DFT results

Pd on Pd(100) at +2% strain, at 400 K and 0.001 ML/s | PBE hop and exchange barriers with kinetic Monte Carlo | atoms embedded in the seed layer by exchange: 0.0 %
Au on Pd(100) (strain −2%, substrate temperature 380 K, deposition rate 0.2 ML/s) | PBE hop and exchange barriers with kinetic Monte Carlo | atoms embedded in the seed layer by exchange: 0.0 %
Cu on Pd(100) (strain −2%, substrate temperature 340 K, deposition rate 0.2 ML/s) | PBE hop and exchange barriers with kinetic Monte Carlo | atoms embedded in the seed layer by exchange: 0.0 %